Computed values

| compound | symmetry | method | interband imaginary permittivity ε″ at 0.5 eV | interband imaginary permittivity ε″ at 0.75 eV | interband imaginary permittivity ε″ at 1 eV | interband imaginary permittivity ε″ at 1.25 eV | interband imaginary permittivity ε″ at 1.5 eV | interband imaginary permittivity ε″ at 2 eV |
|---|---|---|---|---|---|---|---|---|
| Y2ScZrN4 | P2/m | DFT-r2SCAN | 0.17 | 2.3 | 1.0 | 0.36 | 0.20 | 0.11 |